crystal  symmetry  case  functional  remark  result
BaPtGa2  R-3m  Y substituting for Ba, 1 in 8  PET-OMat-S (machine-learned potential)  -  energy of substitution 0.16 eV
tetragonal Nb2Ir2GaBi  I-42d  -  r2SCAN+rVV10  doubtful  me* 0.27 mₑ
orthorhombic RuAgAuO5  Imm2  -  r2SCAN+D3(BJ)  -  atomic volume 14.4 Å^3/atom
rhombohedral Sc3S2 (0001)  R-3c  5.8 Å thin film  SevenNet-0 (machine-learned potential)  doubtful  surface energy per unit area 0.83 J/m²